When MgZn4S4Se (space group R3m) is calculated with PET-OMat-S (machine-learned potential) (remark: without LO-TO splitting), the highest-frequency Γ mode without LO–TO splitting is 376 cm^-1.
When orthorhombic YPdZn<sub>2</sub>Al (space group Imm2) is calculated with r²SCAN (remark: without LO-TO splitting), the highest-frequency Γ mode without LO–TO splitting is 277 cm^-1.
We ran MACE-MPA-0 (machine-learned potential) on TiIr (space group Cmmm) (+0.75% biaxial strain in the (001) plane) (remark: without LO-TO splitting) and found that its highest-frequency Γ mode without LO–TO splitting is 272 cm^-1.
When tetragonal Mg<sub>2</sub>GeSiAs<sub>4</sub> (space group I-4) is calculated with CAM-B3LYP (remark: without LO-TO splitting), the highest-frequency Γ mode without LO–TO splitting is 398 cm^-1.